Calculated properties

When the gas-phase reaction B(iBu)3 → BH(iBu)2 + Me2C=CH2 is calculated with ωB97M(2)//PBE0-D3(BJ) (remark: not checked against measurements), the ΔH_rxn at 298 K is 115.7 kJ/mol.

When wurtzite AlN with B on 4.17% of the cation sites and Y on 4.17% of the cation sites (stress-free, one quasi-random Al44B2Y2N48 cell) is calculated with LDA, the open-circuit LA velocity along c, v_L^D is 10.53 km/s.

When the reaction Ti(NMe2)4 → C8H23N4Ti* + H* (by C-H scission; Ti(NMe2)4 = tetrakis(dimethylamido)titanium) at a full inhibitor layer of (dimethylamino)trimethylsilane (bound by SiMe3(NMe2) → SiC5H14N* + ½ H2; 1.9 per nm²), less one molecule per cell, on bare Ru(0001) (1.57 nm² cell, gas at 10 Pa) is calculated with transition-state theory on rev-vdW-DF2//r2SCAN+rVV10 (remark: not checked against measurements; an unconfirmed saddle; the inhibitors move aside, over an unknown barrier; with estimated vibrations), the lg(k_rev/s⁻¹), T = 250 °C is 4.1 and the lg of the reactive collision probability at the surface at 250 °C is 0.0.

When CCHCH2CH(O)CHC* dissociation to CCHCH(O)CH2CC* + H* at the (110) surface of tungsten is calculated with RPBE//rev-vdW-DF2 (remark: not checked against measurements), the surface reaction energy ΔE, each adsorbate in its own cell is -0.88 eV.

We ran optB88-vdW//rev-vdW-DF2 on the reaction Al(CH2CHCH2)(N(CH3)2)2* → Al(N(CH3)2)2* + CH2CHCH2* on Al/Co-terminated CoAl(110) (remark: the same calculation in rev-vdW-DF2 missed its lab check) and found that its transition-state energy relative to the gas-phase reactant is -2.74 eV.

We ran r2SCAN on tantalum(III) nitride [P-6m2] (WC structure, sheared on the (10-10) plane in the [0001] direction, all other stresses zero) and found that its strain along the plane normal under 15.4% shear is 2.2 %, its strain along the plane normal under 17.5% shear is 2.7 % and its strain along the plane normal under 21% shear is 3.5 %.

When gaseous ZnCl2(CO)⁻ (doublet, anion of: carbonyldichlorozinc) is calculated with ωB97X-D3(BJ), the zero-point energy correction is 0.221 eV, the lowest harmonic wavenumber ν̃_min is 66 cm^-1 and the highest harmonic vibrational frequency is 1884 cm^-1.

When the reaction Si-O + HBr → Si-Br + H-O of one molecule with one Si-O bond in OSG network (SiCOH) of composition Si22C22O33H66 with as many CH3 groups as silicon atoms (at a typical Si–O–Si linkage of 148°, breaking bond 1.63 Å, target Si bonded to 3 O and 1 C, leaving O to 2 Si) is calculated with r2SCAN+rVV10 (remark: this method missed its lab check on reaction energies; the glass is a bond-switching model), the reaction free energy (25 °C, 1 bar of each gas) is 1.02 eV, the reaction free energy (400 °C, 1 bar of each gas) is 1.57 eV and the reaction free energy (900 °C, 1 bar of each gas) is 2.26 eV.

When InCl3 adsorbed on H-terminated Si(111), with one H on each top Si atom (molecular adsorbate, areal density 0.87 nm⁻²) is calculated with rev-vdW-DF2//r2SCAN+rVV10 (remark: not checked against measurements; counts from the monomer, though the vapour can be largely dimers), the adsorption energy, defined as E(adsorbate/surface) − E(surface) − E(free adsorbate) is -0.58 eV.

We ran RPBE + defect scattering theory on the point defect Cr_Si in nickel monosilicide [Pnma] (remark: not checked against measurements) and found that its Tr(Δρ_0)/(3c) (c → 0) is 16.3 μΩ cm per at.%.

When the reaction O-AlEt2* + NH3 → O-AlEt(NH2)* + C2H6 (co-reactant's ligand exchange; following O-H* + AlEt3 → O-AlEt2* + C2H6; the grafted Al is bonded to one O and one OH of the surface) on α-cristobalite SiO2(101) with single silanols (one OH per surface Si) at 4.9 per nm² (slab model with a 1.63 nm² lateral cell) is calculated with r2SCAN+rVV10, the d(Al–N) at the TS (bond formed) is 1.96 Å, the d(H–O) at the TS (bond formed) is 1.80 Å, the d(H–C) at the TS (bond formed) is 1.36 Å, the transition-state interatomic distance of the N–H bond broken in the reaction is 1.04 Å, the transition-state interatomic distance of the O–H bond broken in the reaction is 1.28 Å and the transition-state interatomic distance of the Al–C bond broken in the reaction is 2.09 Å.

When a two-atom system of uncharged Be and I in free space (Φ = V/V_C, with V_C the bare-nucleus Coulomb repulsion, lowest electronic state found) is calculated with scalar-relativistic r2SCAN (remark: not checked against measurements; the basis may hold a barely bound electron too tightly), the screening function at an interatomic distance of 0.3 Å is 0.171.

We ran CCSD(T)//ωB97X-D3(BJ) on C2H5Cl → CH2ClCH2 + H (gas phase) (parent molecule: chloroethane) (remark: not checked against measurements) and found that its bond cleavage energy at 0 K is 4.30 eV.

When AlH(CH3) adsorbed on the Al/Rh termination of RhAl(110) is calculated with RPBE//rev-vdW-DF2 (remark: the same calculation in rev-vdW-DF2 missed its lab check; a bond is so stretched that an adsorbate may be little more than its pieces), the E_f relative to Al(s) and CH4(g) is -0.94 eV.

When the fragmentation of gaseous Co(OAc)2 into Co(OAc) and OAc⁻ upon electron capture is calculated with ωB97M-V//ωB97X-D3(BJ) (remark: not checked against measurements), the 0 K thermochemical limit for the reaction is 1.65 eV.

When Y-doped polar orthorhombic HfO2 (Pca2₁) with Y on 6.25% of cation sites and charge-compensating vacancies on 1.56% of O sites ((111) layer strained biaxially by -2%, random alloy modelled by a single Hf30Y2O63 SQS, no domain walls, long axis as 1 and polarization direction as 3, fluorite taken as the nonpolar reference) is calculated with r2SCAN+rVV10 (remark: not checked against measurements), the e33 is -1.63 C m⁻², the e31 is -0.95 C m⁻², the e32 is -1.45 C m⁻², the e15 is -0.09 C m⁻² and the e24 is 0.68 C m⁻².

We ran DD-PBE0 on HSE06 geometries on interstitial H next to interstitial H in α-Al2O3 [R-3c] (charge +1, spin 1/2, about C1 symmetry, nucleus: O with 1 H at 1.06 Å and 4 Al at 1.91 to 2.15 Å, 2.14 Å from the atom with the most spin) (remark: this charge is never the stable one) and found that its ¹⁷O isotropic hyperfine coupling constant is -51.3 MHz, its b(¹⁷O) in A∥ = a + 2b is -19.4 MHz, its nuclear quadrupole coupling constant of ¹⁷O is -4.73 MHz and its atomic spin population (Voronoi partitioning) is 0.106 electrons.

We ran DD-PBE0 on HSE06 geometries on the point defect O_i in bixbyite diindium trioxide (q = +1, S = 1/2, approximately C1 symmetry) and found that its integrated spin density summed over all In sites is -0.01 electrons and its integrated spin density summed over all O sites is 1.00 electrons.

We ran PBEsol on Li3Al2 [R-3m] (r2SCAN-optimized geometry) and found that its average Fermi velocity is 9.38 ×10⁵ m/s.

We ran scalar-relativistic r2SCAN on an isolated Pt⁰–Pt⁰ atom pair (lowest electronic state found, relative to the separated-atom limit) (remark: not checked against measurements) and found that its interaction energy ΔE_int at 0.45 Å is 7965.0 eV, its interaction energy ΔE_int at 0.5 Å is 5531.1 eV, its interaction energy ΔE_int at 0.6 Å is 2843.8 eV, its interaction energy ΔE_int at 0.7 Å is 1577.5 eV, its interaction energy ΔE_int at 0.8 Å is 911.3 eV and its interaction energy ΔE_int at 0.9 Å is 541.0 eV.

We ran r2SCAN on wurtzite AlN with Mg on 25% of the cation sites and Ti on 25% of the cation sites (stress-free, one quasi-random Al24Mg12Ti12N48 cell) (remark: the same calculation in r2SCAN+rVV10 missed its lab check) and found that its piezoelectric coupling coefficient k_t^2 is 14.3 %.

When oxygen vacancy near the a-Al2O3/a-InGaZn4O7 interface (1.9 Å into the amorphous Al2O3 from interface 1, total charge +2, reaction: H in the O vacancy + H on a nearby anion → the vacancy + H2) is calculated with r2SCAN + harmonic transition-state theory (remark: one path at one site in one model; the reactants have a lower arrangement; only H's modes are counted; no tunnelling; not checked against measurements), the ratio of forward rate constants for H and D, k_f(H)/k_f(D), at 125 °C is 3.7 and the ratio of forward rate constants for H and D, k_f(H)/k_f(D), at 400 °C is 2.3.

When a C atom (bonded to 2 O and C) of intact adsorbed EtCOOH on CoSi2(111) (bare, Si-Co-Si termination) (surface coverage 0.91 nm⁻²) is calculated with r2SCAN ΔSCF on r2SCAN+rVV10 geometries (remark: not checked against measurements; at best metastable, as a reacted form is lower), the C 1s binding energy shift relative to C bonded to 2 O and C in gas-phase propionic acid, after adding the work function of the adsorbate-free surface is -2.03 eV, the initial-state part of the C 1s shift (relative to C bonded to 2 O and C in gaseous EtCOOH, after adding the adsorbate-free surface's work function) is 2.68 eV and the final-state (screening) part of the C 1s shift (relative to C bonded to 2 O and C in gaseous EtCOOH, after adding the adsorbate-free surface's work function) is -4.71 eV.

When the point defect Va_C in carbon [Fd-3m] (charge +1, spin 1/2, about C2v symmetry, nucleus: C with 4 C at 1.50 to 1.56 Å, 1.5 Å from the atom with the most spin, mean of 4 alike) is calculated with DD-PBE0 on HSE06 geometries, the carbon-13 contact hyperfine coupling is -14.2 MHz, the ¹³C anisotropic hyperfine parameter b (A∥ = a + 2b) is 1.20 MHz and the atomic spin population (Voronoi partitioning) is -0.001 electrons.